Simulation summary

amorphous InGaZnO4, hydroxyl's H at interstitial H (charge -1; with two electrons trapped on metals); LAK on r2SCAN geometries (remark: such values missed their lab check, which had only other elements; a learned potential made the glass; some sites may ionize in a larger cell; some sites aren't minima in HSE06; most sites include a lasting rearrangement of the glass; most sites are probably less stable than at charge +1); mean abs(C_Q) for ²H over 63 sites: 0.240 MHz; minimum magnitude of the ²H quadrupolar coupling constant C_Q over 63 sites: 0.145 MHz; largest absolute ²H quadrupole coupling constant C_Q among 63 sites: 0.308 MHz; spread (1 s.d.) in the absolute value of the nuclear quadrupole coupling constant C_Q of ²H among 63 sites: 0.039 MHz; size of the quadrupole coupling C_Q of ²H (mean over the 4 sites where its O is bonded to 2 Ga): 0.216 MHz; mean magnitude of the ²H quadrupolar coupling constant C_Q over the 3 sites whose O is bonded to 2 Ga and 1 Zn: 0.254 MHz